Calculations on F at the Σ5 (001) twist grain boundary in fcc Cu (substituting for Cu, 1.56 solute atoms per nm²) with PBEsol + Landauer transport (remark: the same calculation in r2SCAN missed its lab check on pure metals' clean boundaries; may not be converged) yield a specific resistance added to the clean boundary's of 0.087 fΩ m², a specific resistance of 0.247 fΩ m², a mean electron reflection probability of 21.5 % and a Landauer conductance per area of 0.8714 ×10¹⁵ S/m².

With optB88-vdW//rev-vdW-DF2, we obtain for the surface step IrCl3* + Si* → IrCl2* + SiCl* on an Ir(111) slab carrying 7.8 preadsorbed Si atoms per nm² (1.03 nm² of surface per periodic cell) (remark: the same calculation in rev-vdW-DF2 missed its lab check on clean surfaces' barriers; only an estimate, as no saddle converged; the clean surface's value is doubtful; the top lies below the separated reactants or products) an energy of the transition state less that on the clean surface, both relative to the gas of 0.26 eV.

Calculations on the reaction NiCp(NO)* → Ni(cyclo[CCHCHCHCH])(NO)* + H* on Al/Ni-terminated NiAl(110) precovered with 12.8 Al per nm² (0.94 nm² of surface per periodic cell) with RPBE//rev-vdW-DF2 (remark: the surface itself rearranges; the barrier may be too low, as DFT didn't follow the whole path; it binds differently on the clean surface) yield an energy of the transition state less that on the clean surface, both relative to the gas of -1.29 eV.

With binary-encounter-Bethe (BEB) theory on G0W0 levels//ωB97X-D3(BJ), we obtain for gaseous AlMe2(OPh) (name: dimethyl(phenoxo)aluminium) (remark: this method missed its lab check) a peak total electron-impact ionization cross section of 25.2 Å².

With ωB97M-V/SMD//B3LYP-D4, we obtain for Ti–N bond cleavage in Ti(OH)3-NHTi(OH)3 (a cluster model of an oxidized titanium nitride surface) by HBr in aqueous solution (3 additional explicit water molecules, 1 M preassociated etchant, incoming ligand binds to the metal first) (remark: this method missed its lab check; rough, as its top isn't a saddle; the metal has fewer neighbors than in many solids, so may react far more easily than its film; the metal may hold too few waters; ωB97M-V's barriers on metals are below measured ones; forms with a further bridge, which can be much lower, were left out) a log10 of the Eyring rate per bond in s⁻¹ (25 °C, 1 mol/L of preassociated etchant) of 7.1.

Calculations on the V(S)-H(i) complex in cubic zinc monosulfide (charge -1, C2v symmetry, atom: the defect's H, with 2 Zn as neighbours) with r2SCAN (remark: the cell may be too small) yield an on-site force constant (stiffest axis, with all other atoms held) of 8.43 eV/Å², an on-site force constant (middle axis, with all other atoms held) of 1.62 eV/Å², an on-site force constant (softest axis, with all other atoms held) of 1.30 eV/Å² and a harmonic zero-point energy with H less that with D of 50 meV.

Calculations on the band of the bend of OH bonded to Si (mixed with the Si-O stretch of OH bonded to Si; the higher in wavenumber of 2 such; one mode per cell) at the reacting site before the step O-SiH2I* + H2O → O-SiH2(OH)* + HI (earlier: SiH2I2 binds at O-H and loses I as HI) on α-cristobalite SiO2(101) with 4.9 single silanols per nm² (1.6 nm² cell) with PBEsol (remark: such values missed their lab check in r2SCAN+rVV10) yield a harmonic wavenumber of 890 cm-1.

Calculations on a supported 5-atom Pd cluster on hydroxylated m-HfO2(-111) bearing 2.3 terminal and 2.3 bridging OH groups per square nanometre (lowest-energy isomer identified, without surface reaction) with r2SCAN+rVV10 (remark: this method missed its lab check) yield a binding energy per atom against isolated adatoms (positive if bound) of 0.16 eV, a binding energy per atom against free atoms (positive if bound) of 2.89 eV and an energy to split into adsorbed clusters of 3 and 2 atoms of 1.59 eV.

Calculations on Ge on Zr's site next to Ge on Zr's site in monoclinic ZrO2 (P21/c) (in its lowest form at each charge) with HSE06 (remark: not checked against measurements) yield a change in formation energy at a hydrostatic volume change of -1.5% (charge -2, Fermi level at the valence band top) of 85 meV, a change in formation energy at a hydrostatic volume change of +1.5% (charge -2, Fermi level at the valence band top) of -59 meV, a change in formation energy at -2% biaxial strain in the (001) plane (charge -2, Fermi level at the valence band top) of -42 meV, a change in formation energy at +2% biaxial strain in the (001) plane (charge -2, Fermi level at the valence band top) of -50 meV, a change in formation energy at -1% strain under uniaxial stress along [100] (charge -2, Fermi level at the valence band top) of 59 meV and a change in formation energy at +1% strain under uniaxial stress along [100] (charge -2, Fermi level at the valence band top) of -58 meV.

With HISS, we obtain for the point defect P(O) in beta-gallium sesquioxide (3-fold Ga-coordinated O site, mean distance 1.91 Å, total magnetic moment 1 μB for q = 0 and 0 μB for q = -1) (remark: one charge is never the lowest (negative U); the host also self-traps holes; such values missed their lab check) an emission width at 0 K (hole capture at charge -1) of 0.51 eV.

With DD-RSH-CAM, we obtain for the point defect Ni(Zn) in Zn4SeS3 (P-43m) (alloy with an ordered atomic arrangement) a distance from the Ni atom to its nearest neighbour, S (charge 0) of 2.34 Å, a displacement of the Ni atom from the lattice site (charge 0) of 0.10 Å, a distance from the Ni atom to its nearest neighbour, S (charge -1) of 2.32 Å and a displacement of the Ni atom from the lattice site (charge -1) of 0.12 Å.

Calculations on the point defect W(C) in diamond (carbon) (defect charge -1, spin moment 1 μB, 1×10²⁰ defects per cm³, phonon-electron scattering not included) with r2SCAN + T-matrix and Boltzmann transport (remark: this method missed its lab check on dopants that give free carriers; leaves out scattering by the defect's spin or reorientation; rough, as its electronic state depends on the k-points; the force constants are rough) yield a mean phonon-defect scattering rate (4 THz) of 990 ns⁻¹, a mean phonon-defect scattering rate (6 THz) of 110 ns⁻¹, a mean phonon-defect scattering rate (8 THz) of 49 ns⁻¹, a mean phonon-defect scattering rate (12 THz) of 87 ns⁻¹, a mean phonon-defect scattering rate (16 THz) of 190 ns⁻¹ and a mean phonon-defect scattering rate (24 THz) of 130 ns⁻¹.

With r2SCAN-D4//ωB97X-D3(BJ), we obtain for the gas-phase ion-pair formation e⁻ + ZnCl(NMe2) → ZnCl⁻ + NMe2⁺ (rearranged) + e⁻ (remark: not checked against measurements) a thermochemical threshold energy at 0 K of 6.56 eV.

Calculations on a 6-atom Re cluster on Ta(110) (unreacted with the surface) with PBEsol (remark: the same calculation in r2SCAN+rVV10 missed its lab check) yield an energy of the heaped or upright form less the flat-lying form of 1.95 eV.

Calculations on an In atom (bonded to 5 O at 2.09 to 2.25 Å) in a-InZnO (In:Zn = 1:3) (quenched structure 7, no defects) with r2SCAN (remark: such values missed their lab check, which had only other elements; a learned potential made the glass) yield a quadrupole coupling C_Q of ¹¹⁵In of 279 MHz and a field-gradient asymmetry η of 0.85.

With PBEsol ΔSCF on r2SCAN+rVV10 geometries, we obtain for a Cl atom (in Cl3Zr; bonded to Zr, and to Al of the surface) of reacted ZrCl4 (split into Cl3Zr (on Al and O) and Cl (on Al)) on bare a-Al2O3 (adsorption density 0.90 nm⁻²) (remark: its lab check passed, but had no case like this; one small patch, and a learned potential made the glass; other products may be lower) a core-level Cl 2p3/2 binding energy (from the vacuum level of the adsorbate-free surface, calibrated to one measured line) of 206.00 eV.

With r2SCAN+rVV10//rev-vdW-DF2, we obtain for SiH(CH3)3* → Si(CH3)3* + H* on Mo(110) precovered with 5.3 I/nm² (1.12 nm² of surface per periodic cell) (remark: the same calculation in rev-vdW-DF2 missed its lab check on clean surfaces' barriers; any barrier to entering the layer is left out) an energy of the transition state relative to the gas-phase reactant of 0.13 eV.

With HSE06, we obtain for the point defect Ni(Ti) in anatase titanium(IV) oxide (spin magnetic moments of 2 and 1 μB in charge states +2 and +1, respectively) (remark: the same atoms are lower as another defect; such energies were too low in their lab check) a vertical emission energy if radiative (electron capture at charge +2) of 1.88 eV.

Calculations on the Si(C)-O(i) complex in 4H-carborundum (lowest-energy configuration for each charge state) with r2SCAN (remark: not checked against measurements) yield a lowest principal value of the elastic dipole (positive if it expands the crystal) (charge -2, Fermi level at the valence band top) of 29.9 eV, a middle principal value of the elastic dipole (positive if it expands the crystal) (charge -2, Fermi level at the valence band top) of 30.3 eV and a highest principal value of the elastic dipole (positive if it expands the crystal) (charge -2, Fermi level at the valence band top) of 45.0 eV.

Calculations on the bound H–vacancy pair, with the vacancy on the Ti site, in titanium carbosilicide (Ti3SiC2) (P6_3/mmc) (Ti vacancy plus H, lowest of the inequivalent sites, 3 Ti in the first shell, one Si atom hopped from its own site onto an Ti site, vacancy formation energy included, H relative to H2 gas, removed Ti relative to pure Ti) with PBEsol on rescaled r2SCAN geometries (remark: not checked against measurements) yield a solution energy (without zero-point energy) of 4.12 eV and a solution energy (with zero-point energy from r2SCAN) of 4.19 eV.

With optB86b-vdW on r2SCAN geometries, we obtain for vacancy-assisted Sb migration in titanium aluminum nitride Ti2AlN (P6_3/mmc) (substituting for Al, as a complex with a vacant Al site) (remark: the same calculation in r2SCAN missed its lab check; diffusion in real samples may be far faster) an activation energy of diffusion with equilibrium vacancies (against bulk Al) of 3.50 eV.

With HSE06//r2SCAN+rVV10, we obtain for a single Os adatom on bare GaN(10-10) (remark: the same calculation in r2SCAN+rVV10 missed its lab check on barriers; the adatom is metastable, as it's lower once it enters or rearranges the surface; it may sink or react before it hops; assumes that the spin changes freely along the path; functionals disagree on its spin) a hopping diffusion barrier in the second easiest direction of 1.342 eV.

Calculations on the reaction Ni(acac)2(g) + 16 H2O(g) → Ni(s) + 10 CO2(g) + 23 H2(g) (acac: acetylacetonate) with r2SCAN+rVV10//rev-vdW-DF2 (remark: this method missed its lab check, putting depositions too far uphill) yield an electronic reaction energy of 10.83 eV, a reaction free energy with each gas at 1 bar (200 °C) of -1.84 eV, a reaction free energy with each gas at 1 bar (300 °C) of -3.60 eV and a reaction free energy with each gas at 1 bar (400 °C) of -5.43 eV.

With RPBE ΔSCF on r2SCAN+rVV10 geometries, we obtain for a surface Co atom (bonded to 9 Co, and to In of the adsorbate; level with the adsorbate-free surface's top heavy atom; one of 2 alike) beside the adsorbed product of the step InMe3 → InMe2* + Me* on adsorbate-free Co(0001) (adsorption density 1.19 nm⁻²) (remark: its lab check passed, but had no case like this; the product may have lower forms; about the mean of a spin-split line) a core-level Co 2p3/2 binding-energy shift (relative to the substrate's own line) of -0.11 eV.

With r2SCAN+rVV10, we obtain for Mn in place of Ti paired with a vacancy of O at the head-to-tail 90° domain wall on (101) in tetragonal PbTiO3 (charge 0, defect at (0.5, 0.5, 0.5) and (0.5, 0.5, 0) of the non-polar parent's cell, one defect per 89 Å² of wall) (remark: not checked against measurements) a binding energy to the wall (positive if they attract) of 0.316 eV and a size of its energy difference between the two domains of 0.030 eV.

With ωB97M-V/SMD//B3LYP-D4, we obtain for the wet-etch step in which F⁻ cleaves the Si-O bond of Si(CF3)(OH)2-OSiH3, a cluster representing a low-κ film or a silane monolayer, in aqueous solution (3 additional explicit water molecules, 1 M etchant, associative mechanism) (remark: this method missed its lab check) a Gibbs energy barrier at 25 °C (largest rise from the reactants or any minimum reached first) of 82.1 kJ/mol, a log10 of the Eyring rate per bond in s⁻¹ (25 °C, 1 mol/L of etchant) of -1.6 and a log10 of the second-order Eyring rate constant per bond in L mol⁻¹ s⁻¹ (25 °C, dilute limit) of 2.6.

Calculations on the reaction Al(CH3)3* → Al(CH3)2* + CH3* on Al-terminated θ-CuAl2(001) precovered with 3.8 (Cp) per nm² (1.83 nm² of surface per periodic cell) with optB88-vdW//rev-vdW-DF2 (remark: this method puts whole depositions too far uphill; the surface itself rearranges; an adsorbed state may be short-lived; the search may have missed a lower arrangement of the layer) yield a reaction energy (each species adsorbed separately) of 1.10 eV.

Calculations on a surface Mg atom (bonded to 5 O, and to F of the adsorbate; level with the adsorbate-free surface's top heavy atom; one of 3 alike) beside intact adsorbed hexafluorobutadiene on bare MgO(100) (coverage 0.71 per nm²) with r2SCAN on r2SCAN+rVV10 geometries (remark: at best metastable, as a reacted form is lower) yield a Bader charge of Mg (ground state) of 1.68 e and a Bader charge of Mg (with the core hole, counting its charge) of 2.29 e.

With HSE06 on r2SCAN geometries, we obtain for an O atom (bonded to 3 Ga; 2.80 Å from the defect) at an O vacancy (charge +2; the missing O was bonded to 2 Ga and 1 Zn; nearest metals Zn at 2.2 Å, Ga at 2.9 Å, Ga at 3.4 Å, Ga at 3.4 Å and Zn at 3.4 Å) in a-GaZnO (Ga:Zn = 2:1) (remark: such values missed their lab check; a learned potential made the glass; includes a lasting rearrangement of the glass) a quadrupole coupling C_Q of ¹⁷O of 5.78 MHz.

With PBEsol, we obtain for a single Au atom adsorbed on the Pt(111) surface at a biaxial tensile strain of 3% a distance to the nearest Pt atom (at its lowest site) of 2.63 Å, a height above the clean surface's outermost atom (at its lowest site) of 1.92 Å, a Bader charge (at its lowest site) of -0.02 e, a magnitude of its Hirshfeld spin moment (at its lowest site) of 0.00 μB and an energy in the hcp hollow less that in the fcc hollow of 0.179 eV.

Calculations on the point defect F(As) in zincblende gallium monoarsenide (F-43m) (spin magnetic moments of 0 and 1 μB in charge states +2 and +1, respectively) with HSE06 (remark: one charge is never the lowest (negative U)) yield a transition level above valence band (+2/+1) of 0.79 eV and a transition level below conduction band (+2/+1) of 0.56 eV.

With ωB97M-V/SMD//B3LYP-D4, we obtain for aqueous OH⁻ etching of the Si–O bond of Si(OH)3-OC(O)CH3 (cluster model of deposited SiO2) (extra explicit waters: 3, etchant: 1 M, mechanism: associative, path: alternative to the lowest found) (remark: this method missed its lab check) a Gibbs energy barrier at 25 °C (largest rise from the reactants or any minimum reached first) of 56.0 kJ/mol.